Crystal & Symmetry & Case & Functional & Remark & Result \\
\hline
alpha-quartz SiO₂ & - & copper–hafnium complex (Cuᵢ–Hf_Si), charge state +1 & r2SCAN & such values missed their lab check & initial-state Si 2p core-level binding-energy shift relative to the perfect crystal, averaged over 2 atoms 3.8 Å from the defect center 0.48 eV; average initial-state Si 2p core-level shift (CLS, binding-energy scale) from pristine bulk for 2 atoms in the shell 4.1 Å from the defect center, lower in value of the shell's 2 environments 0.97 eV; initial-state Si 2p core-level shift (CLS, binding-energy scale) from pristine bulk for one atom in the shell 4.1 Å from the defect center, higher in value of the shell's 2 site classes 1.20 eV; initial-state shift in O 1s core-electron binding energy (ΔCEBE) from its perfect-crystal value, for a single atom 5.2 Å from the defect center 0.94 eV \\
4H-SiC(0001) slab whose top-layer Si atoms are each capped with a single H & - & etch step (*C)3Si• + CH3F(g) → (*C)3SiF + CH3(g) (the dangling bond taking F from CH3F), simulation cell of 0.98 nm² & HSE06-D3(BJ)//r²SCAN+rVV10 & this method missed its lab check on barriers; a barrierless path may exist; on the hexagonally stacked one of this polytype's two terraces; semilocal DFT tends to lower or remove radicals' barriers & ΔE‡ relative to the adsorbed reactants 0.73 eV; transition-state energy relative to the separated reactants 0.60 eV; ΔE‡_rev (adsorbed products → TS) 2.41 eV \\
exit-channel complex of the gas-phase WH₃(O)Cl + SiH₄ → WH₄(O) + SiH₃Cl ligand exchange & - & calculated as a singlet & PBE0-D3(BJ)//ωB97X-D3(BJ) (ωB97X-V for some structures) & not checked against measurements & enthalpy relative to the separated reactants at 298 K 0.8 kJ mol⁻¹ \\
amorphous Ga-Zn oxide (Ga:Zn = 5:1) & - & O atom (bonded to 2 Ga and 1 Zn; 2.62 Å from the defect) at an O vacancy (charge +2; the missing O was bonded to 3 Ga and 1 Zn; nearest metals Ga at 1.9 Å, Ga at 2.3 Å, Zn at 2.5 Å, Ga at 2.8 Å and Ga at 3.0 Å) & r2SCAN & not checked against measurements; a learned potential made the glass; includes a lasting rearrangement of the glass; without the cell's charged background, about 0.2 eV higher per unit of positive charge; with the core hole its sign may differ & initial-state chemical shift of the O 1s binding energy from its mean in the defect-free film -0.12 eV; initial-state chemical shift of the O 1s XPS binding energy from the same atom's defect-free value 0.21 eV \\
ordered Hf₀.₅Zr₀.₅O₂ & Pc & scandium–fluorine complex (ScHf–FO), polar orthorhombic phase, Hf and Zr in alternate (001) planes, charge +1, spin 1/2, on the O site with 2 Hf and 1 Zr at a mean 2.11 Å, about C1 symmetry, nucleus: Zr with 7 O at 2.09 to 2.24 Å, 2.16 Å from the atom with the most spin & HSE06 & a lower, rearranged state exists; the isotropic part is numerically unsure by about 3 MHz; the isotropic part lacks core polarization & smallest-magnitude principal value of the ⁹¹Zr hyperfine tensor 11.8 MHz; ⁹¹Zr hyperfine interaction tensor eigenvalue of second-largest magnitude 12.3 MHz; zirconium-91 principal hyperfine coupling (largest in magnitude) 13.7 MHz \\
ferroelectric orthorhombic HfO₂ & - & yttrium–fluorine complex (YHf–FO), lowest-energy structure taken separately for each charge & DD-r²SCAN & not checked against measurements & (2−/0) charge transition level above the VBM 6.15 eV; shift per unit pressure of the (0/-2) defect level measured from the valence band edge, E_T − E_V 14 meV/GPa; pressure coefficient of the depth of the (0/-2) charge transition level below the conduction band edge -3 meV/GPa \\
bare TiN (100) substrate & - & surface Ti atom (bonded to 5 N, and to N of the adsorbate; level with the adsorbate-free surface's top heavy atom; one of 3 alike) beside the adsorbed product of the step Ta(NtBu)(NEt2)3 → Ta(NtBu)(NEt2)2* + NEt2*, surface coverage 0.86 nm⁻² & RPBE ΔSCF on r²SCAN+rVV10 geometries & its lab check passed, but had no case like this; its calibration, in a metal, may not carry over; the product may have lower forms & Ti 2p3/2 BE (vs. E_F, one-point calibration to experiment) 454.88 eV \\
Si(110) with a monolayer of F (one on each outermost Si atom) & - & etch step F2(g) → F (on the site's own Si and its neighbour Si) + F (on the site's own Si), with the surface's Si-Si parted (the first reaction of F2 near the Si-Si back bond of (*Si)(*SiF)SiF2; once the site has reacted with 1 F2), simulation cell of 1.25 nm² & r²SCAN+rVV10 & - & ZPE correction to the activation energy from the adsorbed state -0.02 eV; zero-point correction to the barrier measured from the separated reactants 0.00 eV; change in zero-point energy upon adsorption, before reaction 0.02 eV; change in zero-point energy from the separated reactants to the product 0.09 eV \\
rock-salt PbSe & Fm-3m & Nb on Pb's site & DD-RSH-CAM & - & closest niobium–selenium distance, charge state +3 2.59 Å; off-center distance of the Nb dopant, charge state +3 0.00 Å; closest niobium–selenium distance, charge state +2 2.59 Å; off-center distance of the Nb dopant, charge state +2 0.00 Å; closest niobium–selenium distance, charge state +1 2.69 Å; off-center distance of the Nb dopant, charge state +1 0.04 Å \\
Ge(110) with a monolayer of H (one on each outermost Ge atom) & - & etch step (*Ge)(*GeH)2GeH + Cl2(g) → (*Ge)(*GeH)GeHCl + *GeHCl (Cl2 breaking the Ge-Ge chain bond), simulation cell of 1.36 nm² & HSE06-D3(BJ)//r²SCAN+rVV10 & not checked against measurements & ΔE_rxn from isolated reactants to product -1.83 eV \\
decomposition of surface-bound Si₂H₆ to surface-bound SiH₃SiH₂ and H on Mo(110) with 3.6 coadsorbed Br atoms per nm² & - & in-plane cell area 1.12 nm² & harmonic transition-state theory on optB88-vdW//rev-vdW-DF2 & the same calculation in rev-vdW-DF2 missed its lab check on clean surfaces' barriers; an adsorbate has partly split; it may split as it lands; may be too fast, as any rise to the separated fragments isn't counted; a reactant or product has no intact minimum; further bonds break past the saddle & 200 °C forward rate constant, log10(k/s⁻¹) 13.0; 300 °C forward rate constant, log10(k/s⁻¹) 13.0; 400 °C forward rate constant, log10(k/s⁻¹) 13.1 \\
amorphous multicomponent oxide with In, Ga and Zn cations in a mole ratio of 5:1:3 & - & 12 O atoms (those within 4 Å of the defect) at an O vacancy (charge +2; the missing O was bonded to 2 In and 2 Zn; nearest metals Zn at 1.8 Å, Zn at 2.0 Å, In at 2.4 Å, In at 2.4 Å and Ga at 3.1 Å) & r2SCAN & not checked against measurements; a learned potential made the glass; includes a lasting rearrangement of the glass; without the cell's charged background, about 0.2 eV higher per unit of positive charge & initial-state ⟨E_B(defect) − E_B(no defect)⟩ for the O 1s level of the same atoms -0.03 eV \\